First-principles data

## Ca2Pd3Ge4 [Cmcm]
a learned potential, Reuss's bound at 300 K, on a structure that the potential relaxed and DFT didn't results
MLFF Reuss bound on the bulk modulus at T = 300 K: 82.5 GPa

## ZrCu2 [P6/mmm]
a learned potential, Reuss's bound at 300 K, on a structure that the potential relaxed and DFT didn't results
MLFF Reuss bound on the bulk modulus at T = 300 K: 116.4 GPa

## AcOsPO [P4/nmm]
PET-MAD, Reuss's bound at 300 K (on a structure that the potential relaxed and DFT didn't) results
MLFF Reuss bound on the bulk modulus at T = 300 K: 84 GPa

## Ta5Sb4 [I4/m]
PET-OMAD, Reuss's bound at 300 K (on a structure that the potential relaxed and DFT didn't) results
MLFF Reuss bound on the bulk modulus at T = 300 K: 104 GPa